Calculated properties

formula; case; functional; remark; log10(equilibrium coverage) of the molecularly adsorbed species at 250 °C, as a fraction of sites and with reactions neglected
bare (100) face of copper; "bis(ethylcyclopentadienyl)ruthenium adsorbed on a full inhibitor layer of (dimethylamino)trimethylsilane (bound by SiMe3(NMe2) → SiC5H14N* + ½ H2; 2.0 per nm²), less one molecule per cell,, 1.01 nm² slab cell, gas phase at 10 Pa"; transition-state theory on optB88-vdW//r2SCAN+rVV10; "not checked against measurements; crowded by its periodic images; with estimated vibrations"; -3.7
methylated amorphous SiO2 with 2.8 Si-CH3/nm² and 1.4 OH/nm² (model of SiOCH); "bis(ethylcyclopentadienyl)ruthenium adsorbed on a full inhibitor layer of (3-aminopropyl)triethoxysilane (bound by APTES + H* → SiC7H18NO2* + C2H6O; 0.7 per nm²), 1.45 nm² slab cell, gas phase at 10 Pa"; transition-state theory on ωB97M-V//r2SCAN+rVV10; "not checked against measurements; one patch of a glass that a learned potential made; the slab may have a lower form; with estimated vibrations"; -6.1
bare Ru(0001); "bis(cyclopentadienyl)dimethylhafnium adsorbed on a full inhibitor layer of butanal (bound by butanal → C4H7O* + ½ H2; 3.8 per nm²), 1.57 nm² cell, gas at 10 Pa"; transition-state theory on r2SCAN+rVV10; "not checked against measurements; with estimated vibrations"; -7.8
amorphous HfO2 film surface with an areal OH density of 6.7/nm²; "(cyclopentadienyl)tris(dimethylamido)hafnium adsorbed on a full inhibitor layer of 1,2,4-triazole (bound by triazole + OH* → C2H2N3* + H2O; 4.2 per nm²), less one molecule per cell,, 1.19 nm² slab cell, gas phase at 10 Pa"; transition-state theory on optB88-vdW//r2SCAN+rVV10; "not checked against measurements; one patch of a glass that a learned potential made; with estimated vibrations"; -4.4
clean TiN (100) facet; tetrakis(tert-butoxo)hafnium adsorbed, 1.78 nm² slab cell, gas phase at 10 Pa; transition-state theory on rev-vdW-DF2//r2SCAN+rVV10; not checked against measurements; 0.0
bare W(110); "HfI4 adsorbed on a full inhibitor layer of aniline (bound by aniline → C6H6N* + ½ H2; 2.7 per nm²), 1.48 nm² cell, gas at 10 Pa"; transition-state theory on r2SCAN+rVV10; "not checked against measurements; with estimated vibrations"; -5.4
Si(100)-(2×1):OH,H (one pair per dimer, OH confined to one side of the dimer row); tricarbonyl(2,3-dimethylbutadiene)ruthenium adsorbed, 1.18 nm² slab cell, gas phase at 10 Pa; transition-state theory on rev-vdW-DF2//r2SCAN+rVV10; not checked against measurements; -9.0
bare TiC(100); "tricarbonyl(trimethylenemethane)ruthenium adsorbed on a full inhibitor layer of butanethiol (bound by BuSH → C4H9S* + H*; 2.5 per nm²), less one molecule per cell,, 1.21 nm² cell, gas at 10 Pa"; transition-state theory on r2SCAN+rVV10; "not checked against measurements; with estimated vibrations"; -0.8
a-Si3N4 with 4.3 NH2/nm² and 4.3 NH/nm²; Si(NCO)4 adsorbed, 1.16 nm² slab cell, gas phase at 10 Pa; transition-state theory on optB88-vdW//r2SCAN+rVV10; "not checked against measurements; one patch of a glass that a learned potential made; the slab has a lower form"; -6.0